compound & space group & case & functional & remark & initial-state contribution to the Zr 3d core-level shift relative to substitutional Zr on the Al site in charge state +1 [eV] \\
\hline
alpha-aluminium oxide & R-3c, no. 167 & pair made of a silicon-on-aluminum substitution and a zirconium-on-aluminum substitution, charge -2, atom: Zr with 6 O at 1.99 to 2.25 Å, part of the defect & r2SCAN ΔSCF & such values missed their lab check, which had only other elements & -2.91 \\